First-principles data

MS2 run on Au3Cu (space group Pm-3m), +1.2% shear strain between [110] and [001] (remark: doubtful: the k-mesh, or the interpolation on it, may be too coarse) finished: density of states N(E) averaged over approximately E_F ± 0.2 eV = 0.311 states/eV per atom, average Fermi velocity = 8.397 10⁵ m/s
DFT (LDA) run on PbSn (space group P-6m2) finished: density of states N(E) averaged over approximately E_F ± 0.2 eV = 0.215 states/eV per atom, average Fermi velocity = 4.142 10⁵ m/s
DFT-r2SCAN run on C2NbV2 (space group No. 166) finished: density of states N(E) averaged over approximately E_F ± 0.2 eV = 0.494 states/eV per atom, ħω_p (directional average) = 4.770 eV, Drude ħω_p (ab-plane component) = 4.710 eV, unscreened plasma frequency along c = 4.887 eV, orientationally averaged ρλ figure of merit = 10.27 10⁻¹⁶ Ω m², in-plane ρλ product = 10.45 10⁻¹⁶ Ω m²
WC run on HfNbInC (space group P-3m1) finished: density of states N(E) averaged over approximately E_F ± 0.2 eV = 0.281 states/eV per atom